First-principles data

revTPSS run on B82 Ni₂In (remark: doubtful) finished: density of states within about 0.2 eV of the Fermi level = 0.666 states/eV per atom
r²SCAN run on MoZr2TiSi8 (Amm2), +2.4% shear strain between [100] and [001] finished: mean distance to the nearest neighbour = 2.513 Å, shortest distance from Si to its first shell of neighbours = 2.360 Å, longest distance from Si to its first shell of neighbours = 3.174 Å
GGA-PBEsol run on Sn2STe (Cm), -1% uniaxial strain along [100] finished: volume = 27 Å³ per atom
GGA-PBEsol run on ordered Hf₀.₂₅Ti₀.₇₅O₂ (P2, No. 3), uniaxially strained by +2% along [001] finished: volume = 11 Å³ per atom
PET-MAD-S 1.6 (machine-learned potential) run on Hf₅Nb₃ (Pm, No. 6), P = 15 GPa finished: volume = 18 Å³ per atom
SevenNet-l3i5 (machine-learned potential) run on ordered Sn₀.₅Si₀.₅O₂ (R3̄m, No. 166) finished: volume = 23 Å³ per atom
PET-OMAD-S (machine-learned potential) run on La₂ReO₅ (I4/m, No. 87), uniaxially strained by -1.5% along [110] finished: energy relative to the unstrained cell = 1.195 meV/atom, uniaxial stress, positive in tension = -1.580 GPa
GW (G0W0 from PBE) run on InGaS2 (Pm) finished: calculated smallest direct gap = 1.899 eV